intermetallic TiCoCu₂ (#99) was studied in PBEsol, where its lattice parameter a equals 3.038 Å, its unit-cell edge length c equals 5.248 Å, its volumetric mass density equals 8.020 g/cm^3, its nearest-neighbor distance averaged over all atoms equals 2.449 Å, its minimum first-shell distance around Cu equals 2.454 Å and its distance from copper to the furthest atom in its first coordination sphere equals 3.038 Å. Within LDA, ordered In₀.₅Ga₀.₅P (#156) (P3m1 order with 50% unlike pairs) is found to have a lattice parameter a of 3.948 Å, a unit-cell edge length c of 13.07 Å, a volumetric mass density of 4.639 g/cm^3 and a nearest-neighbor distance averaged over all atoms of 2.383 Å. Within PBEsol, Cs4GaVAs4 (I222) (-1.2% biaxial strain in the (010) plane) is found to have a lattice parameter a of 6.143 Å, a lattice parameter b of 7.854 Å, a unit-cell edge length c of 14.24 Å, a volumetric mass density of 4.600 g/cm^3, a nearest-neighbor distance averaged over all atoms of 2.806 Å and a minimum first-shell distance around As of 2.377 Å. intermetallic Fe₂Ni₃Zn (#123) was studied in PBEsol, where its lattice parameter a equals 2.519 Å, its unit-cell edge length c equals 20.82 Å, its volumetric mass density equals 8.878 g/cm^3 and its nearest-neighbor distance averaged over all atoms equals 2.478 Å.